Calculated properties

[r2SCAN] a-Ga-Zn-O (cation ratio Ga:Zn = 1:1), O atom (bonded to 3 Ga; 3.79 Å from the defect) at an O vacancy (charge 0; the missing O was bonded to 1 Ga and 2 Zn; nearest metals Ga at 1.5 Å, Zn at 1.8 Å, Zn at 2.1 Å, Ga at 2.8 Å and Ga at 3.3 Å) (remark: not checked against measurements; a learned potential made the glass; with the core hole its sign may differ): ΔEB(O 1s, initial state) with respect to the pristine-film O average = -0.22 eV, O 1s binding energy shift in the initial-state approximation, relative to the same atom without the defect = 0.00 eV
[r2SCAN-D4//ωB97X-D3(BJ)] gaseous Sc(OH)(OiPr)2, name: hydroxodiisopropoxoscandium (remark: not checked against measurements): VIE = 8.50 eV, adiabatic ionisation energy = 8.39 eV, AEA = 0.42 eV, anion vertical detachment energy = 0.64 eV
[rev-vdW-DF2] hydroxylated α-cristobalite SiO2(101) (single silanols, 4.9 OH/nm²), band of the O-H stretch of hydrogen-bonded OH bonded to Si (the highest in wavenumber of 3 such; one mode per cell) at the reacting site after the step O-H* + Si(nPr)(OMe)3 → O-Si(OMe)3* + C3H8, 1.6 nm² surface cell (remark: not checked against measurements; the product may have lower forms): surface-normal component of the infrared intensity per cell = 10 km/mol
[harmonic transition-state theory on optB88-vdW//rev-vdW-DF2] reaction Cu(dmap)2* + H* → Cu(dmap)* + Hdmap* on Al-terminated θ-CuAl2(001), Hdmap: 1-dimethylamino-2-propanol, dmap: 1-dimethylamino-2-propoxide (remark: the same calculation in rev-vdW-DF2 missed its lab check on barriers): base-10 logarithm of the per-site reverse rate constant in s⁻¹ at 300 °C and unit coverages = 5.9